We ran transition-state theory on rev-vdW-DF2//r2SCAN+rVV10 on the reaction [S]* + Ru(EtCp)2 → EtCp* + [S]Ru(EtCp)* (Ru(EtCp)2 = bis(ethylcyclopentadienyl)ruthenium) at a full inhibitor layer of butanethiol (bound by BuSH → C4H9* + S* + ½ H2; 2.7 per nm²) on clean (110) surface of tungsten (1.48 nm² slab cell, gas phase at 10 Pa) (remark: not checked against measurements; a product has no bond to the surface, and might desorb; an unconfirmed saddle; the product can fall back, so it assumes a further step that takes 1 s; the separated products may be too high; with estimated vibrations) and found that its log10 of the net rate per site in s⁻¹ at 150 °C, ignoring competing reactions is -30.4, its log10 of the net rate per site in s⁻¹ at 250 °C, ignoring competing reactions is -27.5 and its log10 of the net rate per site in s⁻¹ at 350 °C, ignoring competing reactions is -25.5. When the reaction Mo(NtBu)2(NMe2)2 → Mo(NtBu)(NMe2)2* + NtBu* (Mo(NtBu)2(NMe2)2 = bis(tert-butylimido)bis(dimethylamido)molybdenum) at a full inhibitor layer of (dimethylamino)trimethylsilane (bound by SiMe3(NMe2) → SiC5H14N* + ½ H2; 2.0 per nm²) on clean (110) surface of molybdenum (1.54 nm² slab cell, gas phase at 10 Pa) is calculated with transition-state theory on r2SCAN+rVV10 (remark: not checked against measurements; from a constrained structure, not a true saddle; its electronic state is in doubt; the final products' energy is unknown; the inhibitors move aside, over an unknown barrier; with estimated vibrations), the log10 of the net rate per site in s⁻¹ at 150 °C, ignoring competing reactions is -44.7, the log10 of the net rate per site in s⁻¹ at 250 °C, ignoring competing reactions is -37.4 and the log10 of the net rate per site in s⁻¹ at 350 °C, ignoring competing reactions is -32.4. We ran transition-state theory on rev-vdW-DF2//r2SCAN+rVV10 on the reaction [C6H5N]H* + HfCl4 → [C6H5N]HfCl3* + HCl at a full inhibitor layer of aniline (bound by aniline → C6H6N* + H*; 1.4 per nm²) on dried amorphous SiO2, with strained, exposed Si and 1.4 free OH per nm² (1.45 nm² cell, gas at 10 Pa) (remark: not checked against measurements; from a constrained structure, not a true saddle; one patch of a glass that a learned potential made; the slab has a lower form; with estimated vibrations) and found that its log10 of the net rate per site in s⁻¹ at 150 °C, ignoring competing reactions is -6.5, its log10 of the net rate per site in s⁻¹ at 250 °C, ignoring competing reactions is -5.5 and its log10 of the net rate per site in s⁻¹ at 350 °C, ignoring competing reactions is -4.8. When the reaction [C6H6N]* + SiH2I2 → I* + [C6H6N]SiH2I at a full inhibitor layer of aniline (bound by aniline → C6H6N* + ½ H2; 5.4 per nm²) on clean (111) surface of copper (1.48 nm² slab cell, gas phase at 10 Pa) is calculated with transition-state theory on r2SCAN+rVV10 (remark: not checked against measurements; a lower path may exist; from a constrained structure, not a true saddle; the final products' energy is unknown; with estimated vibrations), the log10 of the net rate per site in s⁻¹ at 250 °C, ignoring competing reactions is -44.3, the log10 of the net rate per site in s⁻¹ at 400 °C, ignoring competing reactions is -34.2 and the log10 of the net rate per site in s⁻¹ at 550 °C, ignoring competing reactions is -27.7. We ran transition-state theory on ωB97M-V//r2SCAN+rVV10 on the reaction Mo(cht)(CO)3 → Mo(cht)(CO)2* + CO (Mo(cht)(CO)3 = tricarbonyl(cycloheptatriene)molybdenum) on a-Al2O3 with an OH site density of 7.2 sites/nm² (1.11 nm² slab cell, gas phase at 10 Pa) (remark: r2SCAN+rVV10 missed its lab check on sticking probabilities; one patch of a glass that a learned potential made; the slab has a lower form) and found that its log10 of the net rate per site in s⁻¹ at 150 °C, ignoring competing reactions is -5.2, its log10 of the net rate per site in s⁻¹ at 250 °C, ignoring competing reactions is -4.6, its log10 of the net rate per site in s⁻¹ at 350 °C, ignoring competing reactions is -4.2 and its log10 of the net rate per site in s⁻¹ at 450 °C, ignoring competing reactions is -3.9. We ran transition-state theory on rev-vdW-DF2//r2SCAN+rVV10 on the reaction [C2H5O]* + MoO2Cl2 → Cl* + [C2H5O]MoO2Cl at a full inhibitor layer of ethanol (bound by EtOH + OH* → C2H5O* + H2O; 4.1 per nm²) on a-TiO2 with an OH site density of 4.1 sites/nm² (1.46 nm² slab cell, gas phase at 10 Pa) (remark: not checked against measurements; in the adsorbed product the ligand only bridges to the surface; no saddle was found; one patch of a glass that a learned potential made; the products lie above the transition state; with estimated vibrations) and found that its log10 of the net rate per site in s⁻¹ at 250 °C, ignoring competing reactions is 4.2, its log10 of the net rate per site in s⁻¹ at 400 °C, ignoring competing reactions is 4.1 and its log10 of the net rate per site in s⁻¹ at 550 °C, ignoring competing reactions is 3.8. When the reaction O-[C3H9Si]* + Ru(EtCp)2 → O-Ru(EtCp)* + [C3H9Si]EtCp (Ru(EtCp)2 = bis(ethylcyclopentadienyl)ruthenium) at a full inhibitor layer of (dimethylamino)trimethylsilane (bound by SiMe3(NMe2) + H* → SiC3H9* + C2H7N; 2.7 per nm²), less one molecule per cell, on amorphous WO3 with 4.1 OH per nm² (a model of tungsten's native oxide) (1.46 nm² cell, gas at 10 Pa) is calculated with transition-state theory on optB88-vdW//r2SCAN+rVV10 (remark: not checked against measurements; from a constrained structure, not a true saddle; one patch of a glass that a learned potential made; the final products' energy is unknown; with estimated vibrations), the log10 of the net rate per site in s⁻¹ at 150 °C, ignoring competing reactions is -56.2, the log10 of the net rate per site in s⁻¹ at 250 °C, ignoring competing reactions is -45.7 and the log10 of the net rate per site in s⁻¹ at 350 °C, ignoring competing reactions is -38.5. When the reaction Ta(NMe2)5 → Ta(NMe2)4* + NMe2* (Ta(NMe2)5 = pentakis(dimethylamido)tantalum) at a full inhibitor layer of (dimethylamino)trimethylsilane (bound by SiMe3(NMe2) → SiC5H14N* + ½ H2; 1.9 per nm²), less one molecule per cell, on clean (0001) surface of ruthenium (1.57 nm² slab cell, gas phase at 10 Pa) is calculated with transition-state theory on r2SCAN+rVV10 (remark: not checked against measurements; an unconfirmed saddle; the product can fall back, so it assumes a further step that takes 1 s; with estimated vibrations), the log10 of the net rate per site in s⁻¹ at 150 °C, ignoring competing reactions is -3.9, the log10 of the net rate per site in s⁻¹ at 250 °C, ignoring competing reactions is -6.3 and the log10 of the net rate per site in s⁻¹ at 350 °C, ignoring competing reactions is -8.3. When the reaction Ge-H* + SiH4 → Ge-SiH3* + H2 on Ge(100)-(2×1) with two H per dimer, one on each dimer atom (1.28 nm² slab cell, gas phase at 10 Pa) is calculated with transition-state theory on HSE06-D3(BJ)//r2SCAN+rVV10 (remark: r2SCAN+rVV10 missed its lab check on sticking probabilities; other bonds change too), the log10 of the net rate per site in s⁻¹ at 150 °C, ignoring competing reactions is -16.3, the log10 of the net rate per site in s⁻¹ at 250 °C, ignoring competing reactions is -12.8, the log10 of the net rate per site in s⁻¹ at 350 °C, ignoring competing reactions is -10.3 and the log10 of the net rate per site in s⁻¹ at 450 °C, ignoring competing reactions is -8.5. We ran transition-state theory on HSE06-D3(BJ)//r2SCAN+rVV10 on the reaction O-H* + Hf(NMe2)4 → O-Hf(NMe2)3* + HNMe2 (Hf(NMe2)4 = tetrakis(dimethylamido)hafnium) at a full inhibitor layer of (dimethylamino)trimethylsilane (bound by SiMe3(NMe2) + H* → SiC3H9* + C2H7N; 3.9 per nm²) on a-Ta2O5 with an OH site density of 4.7 sites/nm² (1.27 nm² slab cell, gas phase at 10 Pa) (remark: not checked against measurements; from a constrained structure, not a true saddle; one patch of a glass that a learned potential made; the final products' energy is unknown; the slab has a lower form; with estimated vibrations) and found that its log10 of the net rate per site in s⁻¹ at 150 °C, ignoring competing reactions is -66.0, its log10 of the net rate per site in s⁻¹ at 250 °C, ignoring competing reactions is -54.7 and its log10 of the net rate per site in s⁻¹ at 350 °C, ignoring competing reactions is -47.0. When the reaction Hf(NEtMe)4 → HfC12H32N4(H)* (in which the surface's O-H bond parts, with what it took from the surface in brackets; Hf(NEtMe)4 = tetrakis(ethylmethylamido)hafnium) at a full inhibitor layer of aniline (bound by aniline + OH* → C6H6N* + H2O; 4.2 per nm²), less one molecule per cell, on a-HfO2 with an OH site density of 6.7 sites/nm² (1.19 nm² slab cell, gas phase at 10 Pa) is calculated with transition-state theory on r2SCAN+rVV10 (remark: not checked against measurements; crowded by its periodic images; one patch of a glass that a learned potential made; the product can fall back, so it assumes a further step that takes 1 s; with estimated vibrations), the log10 of the net rate per site in s⁻¹ at 150 °C, ignoring competing reactions is -5.6, the log10 of the net rate per site in s⁻¹ at 250 °C, ignoring competing reactions is -8.4 and the log10 of the net rate per site in s⁻¹ at 350 °C, ignoring competing reactions is -10.3. We ran transition-state theory on ωB97M-V//r2SCAN+rVV10 on the reaction N-[C3H7Cl2Si]* + Ru(EtCp)2 → N-Ru(EtCp)* + [C3H7Cl2Si]EtCp (Ru(EtCp)2 = bis(ethylcyclopentadienyl)ruthenium) at a full inhibitor layer of trichloro(propyl)silane (bound by Si(nPr)Cl3 + H* → SiC3H7Cl2* + HCl; 2.6 per nm²), less one molecule per cell, on amorphous Si3N4 with 4.3 NH2 and 4.3 NH per nm² (1.16 nm² cell, gas at 10 Pa) (remark: not checked against measurements; a spectator ligand has slipped on or left its metal; from a constrained structure, not a true saddle; its edge-sharing tetrahedra may be unusually reactive; one patch of a glass that a learned potential made; the separated products may be too high; the slab has a lower form; with estimated vibrations) and found that its log10 of the net rate per site in s⁻¹ at 150 °C, ignoring competing reactions is -40.7, its log10 of the net rate per site in s⁻¹ at 250 °C, ignoring competing reactions is -33.2 and its log10 of the net rate per site in s⁻¹ at 350 °C, ignoring competing reactions is -28.1. When the reaction O-H* + Ru(EtCp)(NC4H4) → O-Ru(EtCp)* + pyrrole (Ru(EtCp)(NC4H4) = (ethylcyclopentadienyl)(pyrrolyl)ruthenium) on hydroxylated monoclinic ZrO2(-111), with 4.5 bridging OH per nm² (1.33 nm² cell, gas at 10 Pa) is calculated with transition-state theory on r2SCAN+rVV10 (remark: this method missed its lab check on sticking probabilities; a higher saddle may lie on the way; a lower path may exist), the log10 of the net rate per site in s⁻¹ at 150 °C, ignoring competing reactions is -3.6, the log10 of the net rate per site in s⁻¹ at 250 °C, ignoring competing reactions is -0.4, the log10 of the net rate per site in s⁻¹ at 350 °C, ignoring competing reactions is 0.0 and the log10 of the net rate per site in s⁻¹ at 450 °C, ignoring competing reactions is 0.0. We ran transition-state theory on HSE06-D3(BJ)//r2SCAN+rVV10 on the reaction O-H* + HfCp2Me2 → O-Hf(C5H5)2Me* + CH4 (HfCp2Me2 = bis(cyclopentadienyl)dimethylhafnium) on a-MoO3 with 4.1 OH/nm² (Mo native oxide model) (1.46 nm² slab cell, gas phase at 10 Pa) (remark: r2SCAN+rVV10 missed its lab check on sticking probabilities; an upper limit; from a constrained structure, not a true saddle; one patch of a glass that a learned potential made; with estimated vibrations) and found that its log10 of the net rate per site in s⁻¹ at 150 °C, ignoring competing reactions is -1.7, its log10 of the net rate per site in s⁻¹ at 250 °C, ignoring competing reactions is -1.8, its log10 of the net rate per site in s⁻¹ at 350 °C, ignoring competing reactions is -1.8 and its log10 of the net rate per site in s⁻¹ at 450 °C, ignoring competing reactions is -1.8. When the reaction HfCl4 → HfCl3* + Cl* at a full inhibitor layer of butanethiol (bound by BuSH + OH* → C4H9S* + H2O; 5.7 per nm²), less one molecule per cell, on wurtzite CoO(0001) with 5.7 bridging OH per nm² (a model of cobalt's native oxide) (1.40 nm² cell, gas at 10 Pa) is calculated with transition-state theory on optB88-vdW//r2SCAN+rVV10 (remark: not checked against measurements; from a constrained structure, not a true saddle; in the adsorbed product the ligand only bridges to the surface; other bonds change too; the top may be a constrained point on the way into the layer; this method nearly closes the oxide's gap; with estimated vibrations), the log10 of the net rate per site in s⁻¹ at 150 °C, ignoring competing reactions is -6.2, the log10 of the net rate per site in s⁻¹ at 250 °C, ignoring competing reactions is -5.5 and the log10 of the net rate per site in s⁻¹ at 350 °C, ignoring competing reactions is -6.4. When the reaction [C2F3O2]* + MoO2Cl2 → Cl* + [C2F3O2]MoO2Cl* at a full inhibitor layer of CF3COOH (bound by CF3COOH → C2O2F3* + ½ H2; 5.6 per nm²), less one molecule per cell, on pristine TiN(100) (1.78 nm² slab cell, gas phase at 10 Pa) is calculated with transition-state theory on r2SCAN+rVV10 (remark: not checked against measurements; an unconfirmed saddle; the product can fall back, so it assumes a further step that takes 1 s; with estimated vibrations), the log10 of the net rate per site in s⁻¹ at 250 °C, ignoring competing reactions is -25.9, the log10 of the net rate per site in s⁻¹ at 400 °C, ignoring competing reactions is -20.3 and the log10 of the net rate per site in s⁻¹ at 550 °C, ignoring competing reactions is -19.0.